Calculated properties

Formula	Symmetry	System	Theory	Remark	Result
monoclinic zirconium dioxide	P2_1/c, No. 14	Ag-for-Zr substitution (Ag_{Zr}), charge -3, atom: Zr with 7 O at 1.93 to 2.33 Å, 3.9 Å from the defect	PBEsol ΔSCF on r2SCAN geometries	such values missed their lab check, which had only other elements	Zr 3d core-level binding energy shift from the defect-free crystal -0.86 eV
an extra Ca atom in amorphous Zn2SiO4	-	charge 0, mean over cells' lowest sites	r²SCAN	a learned potential made the glass; charge or spin leaves the guest in some cells	q_Bader(Ca) 1.60 e; total spin magnetic moment 0.0 μB
cubic indium(III) oxide	-	Ti-C pair (Ti_{In}–C_{O}), charge +2, spin 1/2, on the In site with 6 O at a mean 2.19 Å, about C1 symmetry, nucleus: In with 5 O at 2.13 to 2.22 Å and 1 C at 2.46 Å, 2.46 Å from the atom with the most spin	PBEsol on HSE06 geometries	the isotropic part lacks core polarization	isotropic hyperfine coupling constant a_iso for ¹¹⁵In 333 MHz; anisotropic ¹¹⁵In hyperfine interaction constant b (A∥ = a + 2b) 25.8 MHz
Ru_6/SiO2(101) (α-cristobalite, 4.9 NH2 nm⁻²)	-	no reaction with the surface	rev-vdW-DF2	the same calculation in r2SCAN+rVV10 missed its lab check; an atom lies within the surface; may include a change of the surface itself; the two forms lie at unlike depths, so it's no preference of shape; the flat form may be barely stable, or a saddle; the surface is metastable, as it has a lower form; the flat form isn't level	ΔE(upright or heaped − flat-lying) -5.43 eV
Ge(111):H with one H on every top-layer Ge atom, after uptake of 1.6 HF per nm²	-	reaction HF(g) → HF(surface, split or whole), 1.25 nm² surface cell	HSE06//r2SCAN+rVV10	r2SCAN+rVV10 missed its lab check on metals; a rebuilt layer, which a real surface needn't reach	ΔE_r averaged over coverage from 0 to this value 0.07 eV; mean energy of reaction for raising the coverage from 0.8 per nm² to this value -0.35 eV
amorphous oxide of In and Ga in the atomic ratio 2:1	-	O atom (bonded to 3 In and 1 Ga at 1.89 to 2.40 Å), no defects, quench #8	LAK on r2SCAN geometries	such values missed their lab check; a learned potential made the glass	oxygen-17 quadrupolar coupling C_Q 1.39 MHz
short-circuited NiAl(110)/wurtzite ZnO(0001)/NiAl(110) capacitor	-	ferroelectric: 8 cation layers, single domain, electrodes: CsCl-type NiAl strained to the ferroelectric, interfaces: abrupt	LDA on r2SCAN+rVV10 geometries	the same calculation in r2SCAN+rVV10 missed its lab check; carriers spilled into the film in r2SCAN+rVV10, so barriers and fields reflect a pinned band edge, not the interface; includes any change in the interface's bonding	Φ_n(P away from electrode) − Φ_n(P toward electrode) -0.89 eV
amorphous-phase ZnSnO3	-	reaction Sn-O + NH3 → Sn-NH2 + H-O of one molecule with one Sn-O bond, arithmetic mean across 3 typical bonds	r2SCAN+rVV10	barely checked against measurements; a learned potential made the glass; probably about 0.2 eV too low, to judge by coupled cluster on molecules; the search is unsure in glasses with a metal; at some sites the attacked bond doesn't fully break; a higher saddle may lie on the way; at some sites the energy may include a settling of the glass; at some sites it includes a lasting rearrangement of the glass	E_TS (vs. free gas + empty glass) 2.31 eV
oxygen-vacancy–hydrogen complex near the interface of an amorphous La2O3 film on amorphous SiO2	-	in the amorphous SiO2, 1.6 Å away from interface 1	HSE	one site in one model	net spin polarization N↑ − N↓ in charge state -1 0.00 μB; nearest-neighbour distance of the H atom (H–Si), q = -1 1.471 Å; intrinsic atomic orbital (IAO) partial charge of H in charge state -1 -0.19 e
amorphous In-Ga-Zn oxide (In:Ga:Zn = 1:1:2)	-	O atom (bonded to 2 In and 2 Zn; 3.06 Å from the defect) at interstitial H (charge -1; as H on metal; nearest metals Zn at 1.6 Å, Zn at 1.9 Å, Ga at 2.5 Å, Zn at 2.6 Å and Ga at 3.0 Å)	LAK on r2SCAN geometries	such values missed their lab check; a learned potential made the glass; usually not the lowest form at this charge; the sign means little, as η is near 1	oxygen-17 quadrupolar coupling C_Q -2.85 MHz
a free-standing (110) film of 6 cation layers cut from rutile (P42/mnm) TiO2	-	2×1 cell, bare, doped with 2 Nd for Ti and 1 O vacancy per 38 Å² cell, dopants in the outermost cation layer	LDA on r2SCAN+rVV10 geometries	not checked against measurements	solution energy (taking up hexagonal Nd2O3 and giving off rutile TiO2) 0.274 eV per Nd; Δ(E_vac,near − E_vac,far) on doping (faces near to and far from the dopants) 0.05 eV
crystalline GaP (F-43m) containing 6.25 Si_P impurities per hundred P sites (1.5×10²¹ cm⁻³)	-	periodically doped with neutral impurities, r2SCAN cell parameters from before doping, excluding SOC	HSE06 on r2SCAN geometries	not checked against measurements	free-hole-to-acceptor ratio p/N_A 1; calculated host E_g without dopants 2.263 eV